* HfSnO4 in #65, sheared by +3% between the [010] and [001] axes: HSE06@PBE computed band gap 4.17 eV
* SrIn2P2 in #194, -3% axial strain in the [0001] direction: HSE06@PBE computed band gap 0.78 eV
* calcite-type CdCO3: HSE06 hybrid DFT computed band gap 4.72 eV
* Co3Pt2Cu3 in P4mm, -1% biaxial strain in the (001) plane: DFT-LDA computed band gap 0.00 eV